mBJ run on Ca2Cu4Te3Se (space group Cm, #8) finished: theoretical direct band gap = 1.479 eV
DD-RSH-CAM run on potassium hexafluorostannate(IV) (K2SnF6) (space group P-31m, #162) finished: theoretical direct band gap = 13.02 eV
vdW-DF-cx run on geikielite (magnesium metatitanate) (space group R-3, #148), under uniaxial strain of -3% in the [0001] direction finished: theoretical direct band gap = 3.654 eV [observed: unstrained MgTiO3 (R-3): band gap = 3.7 eV (298 K)]
GW (G0W0@r2SCAN) run on CdHgZn2Te4 (space group P3m1, #156) finished: theoretical direct band gap = 1.158 eV